Cu3O4 (space group P4/m), temperature: 300 by HSE06 (remark: without scattering by spins, k-mesh untested) => lattice thermal conductivity in its best direction at 300 K by the Boltzmann equation in HSE06 137.21 W/(m K), mean lattice thermal conductivity with one isotope of each element at 300 K by the Boltzmann equation in HSE06 57.71 W/(m K), lattice thermal conductivity along a at 300 K by the Boltzmann equation in HSE06 15.62 W/(m K), lattice thermal conductivity along b at 300 K by the Boltzmann equation in HSE06 15.62 W/(m K), lattice thermal conductivity along c at 300 K by the Boltzmann equation in HSE06 137.21 W/(m K)
Li2Zr7S9 (space group P-3m1) by r²SCAN => energy of formation -1.8 eV/atom
Sr3Pd2O5 (space group Immm) by r2SCAN+rVV10 => energy of formation -2.2 eV/atom
CoZnIn2 (space group P42/mnm) by HSE06 => calculated band gap 0.1 eV
RbInTe2 (space group I4/mcm) by r2SCAN+rVV10 => density 5.27 g/cm³, energy above competing phases -83 meV/atom, cohesive energy 3.02 eV/atom
Cs2Hg2CdGeTe6 (space group C2/c) by r2SCAN+rVV10 => shear modulus 6 GPa, Young's modulus 18 GPa
Fe2Ga (space group I4/mmm) by r²SCAN => shear modulus 66 GPa, Young's modulus 173 GPa
LiTlS (space group P4/nmm), temperature: 300 by Boltzmann equation in PET-MAD, on a structure that the potential relaxed and DFT didn't => mean width of the phonons, as a share of their frequency, at 300 K by the Boltzmann equation in a learned potential 9.71 %
Al3Ge (space group Pmma) by r²SCAN => calculated band gap 0.0 eV
Na3GaV2O4 (space group R-3m) by r²SCAN => volume 12 Å³/atom
B2AsP (space group I-42d) by r²SCAN => energy of formation -0.3 eV/atom
TlBiS4 (space group Ibca), temperature: 300 by r2SCAN+rVV10 => lattice thermal conductivity along c at 300 K by the Boltzmann equation in r2SCAN 0.55 W/(m K)